Compound	Case	Functional	Remark	Quadrupole coupling C_Q of ¹¹⁵In [MHz]
amorphous InGaZnO₄ (a-InGaZnO₄)	In atom (bonded to 6 O at 2.15 to 2.24 Å), defect-free, melt-quenched sample 7	LAK on r2SCAN geometries	such values missed their lab check, which had only other elements; a learned potential made the glass	88